DFT results

Task: estimate the HSE06+SOC result for the Zn0.125Cd0.875S0.5Te0.5/In0.1875Ga0.8125As0.1875Sb0.8125 heterojunction, coherently strained to (110)-oriented GaSb.
Answer: valence-band edge of Zn0.125Cd0.875S0.5Te0.5 above that of In0.1875Ga0.8125As0.1875Sb0.8125 -1.060 eV, calculated Eg(Zn0.125Cd0.875S0.5Te0.5) 1.378 eV and calculated Eg(In0.1875Ga0.8125As0.1875Sb0.8125) 0.342 eV

Task: estimate the r2SCAN with hybrid band edges result for amorphous Al0.9La0.1O1.5 on monolayer MoS2 (remark: a learned potential made the glass; this method failed its lab check).
Answer: ΔEc (Al0.9La0.1O1.5 relative to MoS2) 2.324 eV and ΔEv (hole barrier) 2.651 eV